Task: estimate the LDA result for rhombohedral TaSe2 (R-3m, no. 166).
Answer: lowest optical phonon at the zone centre (negative if imaginary) 156.3 cm⁻¹

Q: What does PBEsol give for tetragonal SrAl2SnSi (I4mm, no. 107) (remark: doubtful)?
A: The density of states within about 0.2 eV of the Fermi level is 0.324 states/eV per atom.

Q: What does r2SCAN give for InGa3BAs5 (R3m)?
A: The formation energy is -0.21 eV per atom.

Task: estimate the AM05 result for hexagonal TiCuIn (P6_3/mmc, no. 194).
Answer: density of states within about 0.2 eV of the Fermi level 0.903 states/eV per atom